Computed values

| formula | space group | system | method | volume [Å³/atom] |
|---|---|---|---|---|
| Sc2Co3Ir3B4 | P6/mmm, #191 | 1 + 1 superlattice | DFT-PBEsol | 11.5 |
| Au6CuPdIn2 | P3m1, #156 | 1 + 1 superlattice | DFT-r2SCAN | 19.6 |
| ordered Hf1.5Zr1.5Pt2Ni | Pm, #6 | 1 + 1 superlattice | DFT-r2SCAN | 18.1 |
| BeHgSiGeAs4 | P2, #3 | 2 + 2 superlattice | DFT-PBEsol | 21.8 |
| Fe3Cd | Pm-3n | - | DFT (LDA) | 12.6 |
| NpAl2 | P6/mmm, #191 | - | MACE-MPA-0 (machine-learned potential) | 18.6 |
| RuIrNi4Al2C | P4/mmm, #123 | 2 + 2 superlattice | DFT-PBEsol | 11.5 |
| PdPtTe2 | P-3m1 | 1 + 1 superlattice | DFT-PBEsol | 21.2 |